With DFT-r2SCAN, we obtain for Mn2Fr2BrCl5 (space group Amm2) (uniaxial [100] strain of +2.4%, laterally clamped) (remark: not the ground state; without LO-TO splitting) a highest phonon wavenumber at q = 0 (without LO–TO splitting) of 263 1/cm.